Formula & Space group & Theory & Result \\
\hline
C$_{10}$H$_{16}$Cl$_4$N$_6$Pd & #2 & r2SCAN+rVV10 shifted to the HSE06 gap & refractive index at 29° from [001] at a wavelength of 589 nm 1.74; refractive index n at 36° from [100] (λ = 589 nm) 1.91; refractive index for 589 nm light polarised at an angle of 48° to the b-axis 2.12 \\
ErHBr$_2$ & #160 & r2SCAN+rVV10 shifted to the HSE06 gap & ordinary index n$_o$ at 589 nm (E ⊥ c) 2.17; c-axis refractive index at 589 nm 2.09 \\
CsSnIO6 & P312 & r2SCAN shifted to the HSE06 gap & ordinary index n$_o$ at 589 nm (E ⊥ c) 1.75; c-axis refractive index at 589 nm 1.71 \\
C$_{20}$H$_{14}$ClNO$_3$ & #2 & r2SCAN+rVV10 shifted to the HSE06 gap & refractive index for 589 nm light polarised at an angle of 50° to the b-axis 1.67; refractive index n at 35° from [100] (λ = 589 nm) 1.98; refractive index at 32° from [001] at a wavelength of 589 nm 2.24 \\
RbNa$_2$GaI$_4$ & #10 & r2SCAN+rVV10 shifted to the HSE06 gap & refractive index n at 7° from [100] (λ = 589 nm) 2.06; b-axis refractive index at 589 nm 2.07; refractive index (589 nm, nearly ⊥ ab plane) 2.12 \\
TlUV$_2$O$_8$ & #164 & r2SCAN+U shifted to the HSE06 gap & ordinary index n$_o$ at 589 nm (E ⊥ c) 2.00; c-axis refractive index at 589 nm 2.07 \\
BaY$_2$Ge$_3$O$_{10}$ & #11 & r2SCAN shifted to the HSE06 gap & b-axis refractive index at 589 nm 1.78; refractive index at 41° from [001] at a wavelength of 589 nm 1.79; refractive index n at 25° from [100] (λ = 589 nm) 1.81 \\
C18H13N3 & P-1 & r2SCAN+rVV10 shifted to the HSE06 gap & refractive index n at 21° from [100] (λ = 589 nm) 1.65; n(589 nm, E nearly ⊥ ac) 2.05; refractive index at 21° from [001] at a wavelength of 589 nm 2.37 \\
Li$_2$Sr$_3$Si$_2$ & #57 & r2SCAN shifted to the HSE06 gap & refractive index along the a axis at 589 nm 5.29; b-axis refractive index at 589 nm 3.94; c-axis refractive index at 589 nm 3.82 \\
YAgSeS & #4 & r2SCAN shifted to the HSE06 gap & RI at 589 nm (almost normal to the bc plane) 2.86; refractive index at 8° from [001] at a wavelength of 589 nm 2.94; b-axis refractive index at 589 nm 2.94 \\
Y$_3$Si$_5$ON$_9$ & #57 & r2SCAN shifted to the HSE06 gap & refractive index along the a axis at 589 nm 2.12; b-axis refractive index at 589 nm 2.16; c-axis refractive index at 589 nm 2.14 \\
BiBS$_3$O$_{12}$ & #15 & r2SCAN shifted to the HSE06 gap+SOC & b-axis refractive index at 589 nm 1.71; RI at 589 nm (almost normal to the bc plane) 1.72; refractive index at 4° from [001] at a wavelength of 589 nm 1.75 \\
K$_4$YNp$_3$S$_8$ & #166 & r2SCAN+rVV10 shifted to the HSE06 gap & ordinary index n$_o$ at 589 nm (E ⊥ c) 2.81; c-axis refractive index at 589 nm 2.25 \\
Na$_3$FeSiO$_4$(BO$_3$) & #11 & r2SCAN+U shifted to the HSE06 gap & b-axis refractive index at 589 nm 1.66; refractive index along the a axis at 589 nm 2.09; c-axis refractive index at 589 nm 3.35 \\
Sn$_2$MoO$_6$ & #150 & r2SCAN+U shifted to the HSE06 gap & ordinary index n$_o$ at 589 nm (E ⊥ c) 2.35; c-axis refractive index at 589 nm 2.21 \\
TiVMo$_2$O$_6$ & #146 & r2SCAN+U shifted to the HSE06 gap & ordinary index n$_o$ at 589 nm (E ⊥ c) 3.41; c-axis refractive index at 589 nm 3.36 \\
NaAuUTe$_3$ & #63 & r2SCAN+rVV10 shifted to the HSE06 gap & refractive index along the a axis at 589 nm 3.70; b-axis refractive index at 589 nm 3.50; c-axis refractive index at 589 nm 3.07 \\
CsAg$_7$S$_4$ & #85 & r2SCAN shifted to the HSE06 gap & ordinary index n$_o$ at 589 nm (E ⊥ c) 3.14; c-axis refractive index at 589 nm 2.93 \\
Rb$_2$LaDySe$_4$ & #10 & r2SCAN+rVV10 shifted to the HSE06 gap & RI (λ = 589 nm, ⊥ ab plane) 2.29; b-axis refractive index at 589 nm 2.45; refractive index along the a axis at 589 nm 2.45 \\
CsPu$_3$F$_9$ & #38 & r2SCAN shifted to the HSE06 gap & refractive index along the a axis at 589 nm 1.74; b-axis refractive index at 589 nm 0.56; c-axis refractive index at 589 nm 0.61 \\
KCdBr$_2$F & #11 & r2SCAN+rVV10 shifted to the HSE06 gap & refractive index n at 29° from [100] (λ = 589 nm) 1.74; refractive index at 53° from [001] at a wavelength of 589 nm 1.79; b-axis refractive index at 589 nm 1.81 \\
Na$_2$SiP$_2$ & #72 & r2SCAN shifted to the HSE06 gap & refractive index along the a axis at 589 nm 2.64; b-axis refractive index at 589 nm 2.63; c-axis refractive index at 589 nm 2.99 \\
Li7IrO6 & R3 & r2SCAN shifted to the HSE06 gap & ordinary index n$_o$ at 589 nm (E ⊥ c) 1.71; c-axis refractive index at 589 nm 2.17 \\
WTeO$_6$ & #14 & r2SCAN shifted to the HSE06 gap & refractive index n at 11° from [100] (λ = 589 nm) 2.31; refractive index at 46° from [001] at a wavelength of 589 nm 2.32; b-axis refractive index at 589 nm 2.33 \\
NiCoGaO$_4$ & #91 & r2SCAN+U shifted to the HSE06 gap & ordinary index n$_o$ at 589 nm (E ⊥ c) 2.24; c-axis refractive index at 589 nm 2.25 \\
Rb$_2$TaSBr$_5$ & #107 & r2SCAN+rVV10 shifted to the HSE06 gap & ordinary index n$_o$ at 589 nm (E ⊥ c) 2.10; c-axis refractive index at 589 nm 2.20 \\
Ca$_2$PaScP$_4$ & #10 & r2SCAN shifted to the HSE06 gap & refractive index (589 nm, nearly ⊥ ab plane) 3.54; refractive index n at 6° from [100] (λ = 589 nm) 4.04; b-axis refractive index at 589 nm 3.83 \\
KAg$_2$RhF$_6$ & #148 & r2SCAN shifted to the HSE06 gap & ordinary index n$_o$ at 589 nm (E ⊥ c) 1.68; c-axis refractive index at 589 nm 1.66 \\
RbErS$_2$ & #166 & r2SCAN+rVV10 shifted to the HSE06 gap & ordinary index n$_o$ at 589 nm (E ⊥ c) 2.26; c-axis refractive index at 589 nm 2.17 \\
Rb$_2$Mn(SO$_4$)F$_3$ & #14 & r2SCAN+U shifted to the HSE06 gap & refractive index n at 30° from [100] (λ = 589 nm) 1.52; b-axis refractive index at 589 nm 1.57; refractive index at 32° from [001] at a wavelength of 589 nm 1.59 \\
Zr$_2$TeS$_3$ & #12 & r2SCAN+rVV10 shifted to the HSE06 gap & b-axis refractive index at 589 nm 2.87; RI at 589 nm (almost normal to the bc plane) 3.50; refractive index at 8° from [001] at a wavelength of 589 nm 5.13 \\
K$_7$Ta(SO$_4$)$_6$ & #148 & r2SCAN shifted to the HSE06 gap & ordinary index n$_o$ at 589 nm (E ⊥ c) 1.57; c-axis refractive index at 589 nm 1.58 \\